Computed values

[DFT (PBEsol)] Sr2CeIrO6 (010) surface [No. 14], thickness t = 8.8 Å: electronic density of states near the Fermi level (within about 0.2 eV) = 0.355 states/eV per atom, spin polarization near the Fermi level = -58.48 %, highest spin moment of any atom = 0.438 μ_B
[r2SCAN+rVV10+SOC] CaYCuTe3 (010) surface [No. 11], thickness t = 8.4 Å: E_vac − E_CBM = 3.40 eV
[r2SCAN+rVV10] TaCrAlC (11-20) surface [No. 187], thickness t = 7.4 Å: E_surf = 2.85 J m-2
[optB88-vdW] Cs2Cd2SPo2 [No. 12], neutral point defect Cd_Po, 28-site supercell, all Δμ = 0 relative to the elemental phases (remark: doubtful: it includes the strain energy of another functional's geometry): E_form = 2.09 eV